According to RPBE, Si on Zr's site paired with one Zr vacancy in ZrSi (space group Cmcm) (remark: not checked against measurements) has a pairing energy (positive = bound) for Zr vacancy and Si on Zr's site of 0.16 eV.

At the DFT (r2SCAN) level, Mo on Al's site paired with one Al vacancy in Al8Mo3 (space group C2/m) (cell with β = 101°) (remark: not checked against measurements; uses lower magnetic states in which it wasn't relaxed) shows a pairing energy (positive = bound) for Al vacancy and Mo on Al's site of 1.32 eV.

At the DFT-PBEsol level, Ni-Al divacancy in NiAl (space group Pm-3m) (remark: not checked against measurements; its lowest form is 2 × Ni vacancy plus Ni on Al's site) shows a pairing energy (positive = bound) for 2 × Ni vacancy and Ni on Al's site of 0.19 eV.

According to r2SCAN+rVV10, a vacancy of S beside a vacancy of S in the same plane in free-standing monolayer GeS (puckered) (remark: the same atoms are lower as another defect; not checked against measurements) has a pairing energy (positive = bound) for neutral pair from neutral constituents of 0.16 eV.

At the DFT-PBEsol level, Si–vacancy pair on the Ca sublattice in CaSi2 (space group R-3m) (remark: not checked against measurements) shows a pairing energy (positive = bound) for Ca vacancy and Si on Ca's site of 0.14 eV.

At the rev-vdW-DF2 level, the N_S + V_S pair on opposite faces of a free-standing 2H-MoS2 monolayer (remark: not checked against measurements) shows a pairing energy (positive = bound) for neutral pair from neutral constituents of 0.72 eV.

At the hybrid DFT (HSE06) level, Ge on B's site beside an adatom of H in free-standing monolayer h-BN (remark: depends on the cell's size; not checked against measurements) shows a pairing energy (positive = bound) for neutral pair from neutral constituents of 3.59 eV.

According to rev-vdW-DF2, zirconium substituting for tungsten next to one hydrogen adatom in free-standing monolayer 2H-WS2 (remark: the same atoms are lower as another defect; not checked against measurements) has a pairing energy (positive = bound) for neutral pair from neutral constituents of 1.52 eV.

At the RPBE level, Al–vacancy pair on the Cu sublattice in CuAl (space group C2/m) (unit cell angle β = 125°) (remark: not checked against measurements) shows a pairing energy (positive = bound) for Cu vacancy and Al on Cu's site of 0.09 eV.

According to rev-vdW-DF2, a vacancy of As beside a vacancy of As in free-standing monolayer arsenene (buckled honeycomb) (remark: depends on the cell's size; not checked against measurements) has a pairing energy (positive = bound) for neutral pair from neutral constituents of 1.62 eV.

At the DFT (r2SCAN) level, Si on Pt's site paired with one Pt vacancy in Pt2Si (space group I4/mmm) (remark: not checked against measurements) shows a pairing energy (positive = bound) for Pt vacancy and Si on Pt's site of 0.43 eV.

According to DFT-PBEsol, Al–vacancy pair on the Zr sublattice in Al3Zr (space group I4/mmm) (tetragonal D0₂₃ phase, Pearson symbol tI16) (remark: not checked against measurements) has a pairing energy (positive = bound) for Zr vacancy and Al on Zr's site of 0.08 eV.

According to DFT-PBEsol, Al–vacancy pair on the Zr sublattice in Zr3Al (space group Pm-3m) (remark: not checked against measurements) has a pairing energy (positive = bound) for Zr vacancy and Al on Zr's site of 0.11 eV.

According to rev-vdW-DF2, a vacancy of Se beside a vacancy of Se across the layer in free-standing monolayer 2H-WSe2 (remark: not checked against measurements) has a pairing energy (positive = bound) for neutral pair from neutral constituents of 0.51 eV.

According to RPBE, V_TiV_Si in Ti5Si3 (space group P63/mcm) (remark: not checked against measurements; uses lower magnetic states in which it wasn't relaxed) has a pairing energy (positive = bound) for Si vacancy and Ti vacancy of 0.47 eV.

According to DFT-PBEsol, Al–vacancy pair on the Au sublattice in AuAl2 (space group Fm-3m) (remark: not checked against measurements) has a pairing energy (positive = bound) for Au vacancy and Al on Au's site of 0.06 eV.

According to RPBE, Al–vacancy pair on the Hf sublattice in HfAl (space group Cmcm) (remark: not checked against measurements; its lowest form is Al vacancy plus 2 × Al on Hf's site) has a pairing energy (positive = bound) for Al vacancy and 2 × Al on Hf's site of 0.77 eV.

According to r2SCAN+rVV10, a vanadium-for-molybdenum substitution paired with an adjacent hydrogen adatom in free-standing 2H-phase monolayer MoTe2 (remark: the same atoms are lower as another defect; not checked against measurements) has a pairing energy (positive = bound) for neutral pair from neutral constituents of 1.06 eV.

At the hybrid DFT (HSE06) level, a vacancy of S beside a vacancy of S in the same plane in free-standing monolayer 1T-HfS2 (remark: depends on the cell's size; not checked against measurements) shows a pairing energy (positive = bound) for neutral pair from neutral constituents of -0.21 eV.

At the RPBE level, V_RhV_Si in RhSi (space group P213) (remark: not checked against measurements) shows a pairing energy (positive = bound) for Si vacancy and Rh vacancy of 0.16 eV.

According to DFT-PBEsol, aluminum–vanadium divacancy in Al3V (space group I4/mmm) (D0₂₂ phase) (remark: not checked against measurements; uses lower magnetic states in which it wasn't relaxed) has a pairing energy (positive = bound) for Al vacancy and V vacancy of 0.22 eV.

According to RPBE, Si–vacancy pair on the Ni sublattice in Ni2Si (space group Pnma) (remark: not checked against measurements) has a pairing energy (positive = bound) for Ni vacancy and Si on Ni's site of 0.25 eV.

According to DFT-PBEsol, V_AlV_Ti in Al2Ti (space group Cmmm) (with b the longer of the a and b axes) (remark: not checked against measurements) has a pairing energy (positive = bound) for Al vacancy and Ti vacancy of 0.14 eV.

At the DFT (r2SCAN) level, Si–vacancy pair on the Pd sublattice in PdSi (space group Pnma) (remark: not checked against measurements) shows a pairing energy (positive = bound) for Pd vacancy and Si on Pd's site of 0.19 eV.